Calculated properties

## VTaC2 (R-3m, No. 166)
PBEsol results
density ρ: 10.74 g/cc
DOS at E_F: 0.39 per eV per atom

## PtLi2H3 (Immm, No. 71)
r²SCAN results
density ρ: 6.40 g/cc
E_compound − E_competing phases: 21 meV per atom
DOS at E_F: 0.08 per eV per atom

## AgO (I4_1/acd, No. 142)
r²SCAN results
density ρ: 7.88 g/cc
E_compound − E_competing phases: 33 meV per atom
cohesion energy: 2.98 eV/atom
DOS at E_F: 0.44 per eV per atom
experiment: AgO (P21/c): density = 7.483 g/cm³ (298 K)

## Cs3Sb2I9 (P-3m1)
r2SCAN+rVV10 results
density ρ: 4.70 g/cc
E_compound − E_competing phases: -46 meV per atom
cohesion energy: 2.53 eV/atom

## InPd5Br (P4/mmm, No. 123)
PBEsol results
density ρ: 10.05 g/cc
DOS at E_F: 0.79 per eV per atom

## Cu4YLu5 (P4/m, No. 83)
r²SCAN results
density ρ: 9.28 g/cc
E_compound − E_competing phases: 68 meV per atom
cohesion energy: 4.29 eV/atom
DOS at E_F: 1.18 per eV per atom

## LaI5 (P2_12_12, No. 18)
r2SCAN+rVV10 results
density ρ: 5.13 g/cc
cohesion energy: 3.07 eV/atom

## LiMg2HgIn2 (Pmma)
r²SCAN results
density ρ: 6.40 g/cc
E_compound − E_competing phases: 58 meV per atom
cohesion energy: 1.90 eV/atom
DOS at E_F: 0.30 per eV per atom

## Al2IrSc (Fm-3m, No. 225)
PBE results
density ρ: 7.74 g/cc
E_compound − E_competing phases: 148 meV per atom
cohesion energy: 5.28 eV/atom
DOS at E_F: 0.39 per eV per atom

## TaSrN2 (P4/nmm, No. 129)
r²SCAN results
density ρ: 7.77 g/cc
E_compound − E_competing phases: 179 meV per atom
cohesion energy: 6.01 eV/atom
DOS at E_F: 0.56 per eV per atom

## NbSeS (P-3m1)
r2SCAN+rVV10 results
density ρ: 5.38 g/cc
E_compound − E_competing phases: 11 meV per atom
cohesion energy: 5.30 eV/atom
DOS at E_F: 0.39 per eV per atom

## ScTlO2 (P6_3/mmc, No. 194)
r²SCAN results
density ρ: 8.03 g/cc
E_compound − E_competing phases: 101 meV per atom
cohesion energy: 5.51 eV/atom

## AuAgI2 (C2, No. 5)
LDA results
density ρ: 8.04 g/cc

## H3AsO3 (R3c, No. 161)
r2SCAN+rVV10 results
density ρ: 2.83 g/cc
E_compound − E_competing phases: 25 meV per atom
cohesion energy: 3.78 eV/atom

## Sn3YAs4 (Pm-3m, No. 221)
r²SCAN results
density ρ: 6.35 g/cc
E_compound − E_competing phases: 93 meV per atom
cohesion energy: 3.59 eV/atom
DOS at E_F: 0.32 per eV per atom

## Ta2NbO3 (P4/mmm)
r²SCAN results
density ρ: 11.18 g/cc
E_compound − E_competing phases: 14 meV per atom
cohesion energy: 7.33 eV/atom
DOS at E_F: 0.29 per eV per atom

## ZnPtTeO6 (P321)
r²SCAN results
density ρ: 8.07 g/cc
E_compound − E_competing phases: -21 meV per atom
cohesion energy: 4.01 eV/atom

## HgCuBa2 (Fm-3m, No. 225)
r²SCAN results
density ρ: 6.67 g/cc
E_compound − E_competing phases: 122 meV per atom
cohesion energy: 2.31 eV/atom
DOS at E_F: 1.01 per eV per atom

## Ca3K2Si3O10 (C2/c, No. 15)
r²SCAN results
density ρ: 3.10 g/cc
E_compound − E_competing phases: -3 meV per atom
cohesion energy: 5.86 eV/atom

## N2BrCl (Pmma, No. 51)
r2SCAN+D4 results
density ρ: 2.08 g/cc
E_compound − E_competing phases: 21 meV per atom

## Na3AsS4 (Cmc21)
r²SCAN results
density ρ: 2.17 g/cc
E_compound − E_competing phases: 61 meV per atom
cohesion energy: 3.10 eV/atom

## AlAgCl4 (Pmn2_1, No. 31)
r2SCAN+rVV10 results
density ρ: 3.08 g/cc
cohesion energy: 3.48 eV/atom

## Ba2PoO4 (I4/mmm, No. 139)
r2SCAN+rVV10 results
density ρ: 6.98 g/cc
E_compound − E_competing phases: 5 meV per atom
cohesion energy: 4.85 eV/atom

## ZnBN (R-3m)
r2SCAN+rVV10 results
density ρ: 4.58 g/cc
E_compound − E_competing phases: 29 meV per atom
cohesion energy: 5.17 eV/atom
DOS at E_F: 0.06 per eV per atom